DFT results

| formula | space group | functional | calculated band gap [eV] |
|---|---|---|---|
| LiBiCl4 | P-1 | G0W0 with spin-orbit coupling | 4.37 |
| Rb3Ta2NCl10 | I4/mmm | G0W0 with spin-orbit coupling | 4.99 |